Simulation summary

At the HSE06 ΔSCF on r²SCAN+rVV10 geometries level, a Cl atom (in Cl3MoO; bonded to Mo, and to Ti of the surface) of reacted MoOCl4 (split into Cl3MoO (on O and Ti) and Cl (on Ti)) on clean (101) face of TiO2 in the anatase structure (adsorbed at a surface density of 0.86 × 10¹⁴ per cm²) (remark: not checked against measurements; other products may be lower) shows a core-level Cl 2p3/2 binding-energy shift (relative to Cl bonded to Mo in gaseous MoOCl4) of -1.76 eV. According to ωB97X-D3(BJ), gaseous WPhF5⁺ (doublet, rearranged, cation of: pentafluoro(phenyl)tungsten) has a Hirshfeld charge on the W atom of 1.06 e, a least positive Hirshfeld charge on one F atom of -0.11 e, a most positive Hirshfeld charge on one F atom of 0.01 e, a Hirshfeld spin population on the W atom of 0.78, a lowest Hirshfeld spin population on one F atom of 0.01 and a highest Hirshfeld spin population on one F atom of 0.08. At the HSE06 on r²SCAN geometries level, an O atom (bonded to 2 In and 1 Zn at 1.89 to 2.05 Å) in InGaZnO4 (amorphous, quench rate = 270 K/ps) (defect-free quenched configuration #2) (remark: such values missed their lab check; a learned potential made the glass) shows a quadrupole coupling C_Q of ¹⁷O of 5.88 MHz. At the harmonic transition-state theory on RPBE//rev-vdW-DF2 level, the reaction Mo((CH3)3CN)2(N(CH3)2)2* → Mo((CH3)3CN)2(CH3NCH2)(N(CH3)2)* + H* on Mo(111) shows a log10 of the forward rate constant in s⁻¹ (200 °C) of 12.2, a log10 of the forward rate constant in s⁻¹ (300 °C) of 12.3, a log10 of the forward rate constant in s⁻¹ (400 °C) of 12.4, a log10 of the backward rate constant in s⁻¹ (300 °C, per site at unit coverages) of 4.6 and a log10 of the reaction probability per collision from the gas (300 °C) of -8.7. At the rev-vdW-DF2 level, cyclo[CH(SiCl)CHCHCHCH] adsorbate on the Si-terminated (111) surface of CoSi2 shows a shortest bond from adsorbate Si to surface Co of 2.25 Å, a shortest bond from adsorbate Si to surface Si of 2.29 Å, a shortest bond from adsorbate C to surface Si of 2.02 Å, a Cl-Si bond length within the adsorbate of 2.09 Å, a Si-C bond length within the adsorbate of 1.90 Å and a longest C-C bond length within the adsorbate of 1.56 Å. At the ωB97X-D3(BJ) level, gaseous Mo(NtBu)2Cl2 (name: bis(tert-butylimido)dichloromolybdenum) shows a Hirshfeld charge on the Mo atom of 0.70 e, a Hirshfeld charge on each tert-butylimido ligand of -0.11 e and a Hirshfeld charge on each Cl atom of -0.24 e. At the binary-encounter-Bethe (BEB) theory on Hartree-Fock orbitals with an ωB97M-V threshold level, gaseous MgMe (name: methylmagnesium) (remark: not checked against measurements) shows a total electron-impact ionization cross section at 50 eV of 7.15 Å², a total electron-impact ionization cross section at 70 eV of 6.91 Å², a total electron-impact ionization cross section at 100 eV of 6.26 Å², a total electron-impact ionization cross section at 200 eV of 4.51 Å², a total electron-impact ionization cross section at 500 eV of 2.47 Å² and a total electron-impact ionization cross section at 1000 eV of 1.46 Å². At the HISS level, interstitial O2 in a-InGaZnO with In:Ga:Zn = 2:1:1 (at a site beside a void where it rests at charge 0 as a triplet O2 molecule, with O bonded to no metal, and O bonded to Zn at 2.38 Å, In at 2.63 Å) (remark: a learned potential made the glass; not checked against measurements, and a related check on crystals missed; one site in one model) shows a transition level below conduction band (0/-2) of 1.15 eV, a transition level below conduction band (0/-1) of 0.97 eV and a transition level below conduction band (-1/-2) of 1.33 eV. According to B2GP-PLYP-D3(BJ)//ωB97X-D3(BJ), the gas-phase dissociative electron attachment e⁻ + Si(allyl)F3 → Si(allyl)F2⁻ (rearranged) + F (remark: not checked against measurements) has a thermochemical threshold energy at 0 K of 5.18 eV. According to DFT-HSE06, free-standing GaSe monolayer with C at the Se site (remark: a lower bound, as the guest's own compounds aren't counted; not checked against measurements) has a formation energy when neutral (Ga-rich, with C from graphite) of 3.02 eV and a formation energy when neutral (Se-rich, with C from graphite) of 4.44 eV. According to RPBE-D3//r²SCAN+rVV10, Sn(iPr)(NMe2)3 adsorbed on α-cristobalite SiO2(101) with 4.9 single silanols per nm² (coverage 0.61 per nm², reacted: SnC9H27N3 (with H2 from the surface, on O)) (remark: the same calculation in r2SCAN+rVV10 missed its lab check; other products may be lower) has a reactive adsorption energy from the gas (negative if exothermic) of -1.79 eV. At the r²SCAN+rVV10 level, La,Ta-codoped polar orthorhombic HfO2 (Pca2₁) with 6.25% La and 6.25% Ta on the cation sites ((001) film, +2% epitaxial strain, one Hf28La2Ta2O64 SQS supercell) (remark: not checked against measurements) shows a theoretical band gap (counting any defect levels) of 4.20 eV.